zinc-blende burnt lime | HSE06 hybrid DFT (remark: doubtful: it includes the strain energy of another functional's geometry) | E<sub>f</sub>: -2.82 eV/atom; vs lab value: CaO (lime, Fm-3m): formation enthalpy = -635.09 kJ/mol (298 K, calorimetry)
orthorhombic zirconium niobium vanadium nitride (ZrNbV<sub>2</sub>N<sub>4</sub>) [Pmm2, #25] | r2SCAN meta-GGA | E<sub>f</sub>: -1.34 eV/atom